First-principles data

With RPBE ΔSCF on r2SCAN+rVV10 geometries, we obtain for an N atom (in C2H6N; bonded to 2 C, and to 2 Ru of the surface) of the adsorbed product of the step Ta(NMe2)5 → Ta(NMe2)4* + NMe2* on bare Ru(0001) (coverage 0.99 per nm²) (remark: not checked against measurements; the product may have lower forms) a core-level N 1s binding-energy shift (relative to N bonded to 2 C and Ta in gaseous Ta(NMe2)5, the mean over its unlike such atoms, after adding the adsorbate-free surface's work function) of 0.69 eV.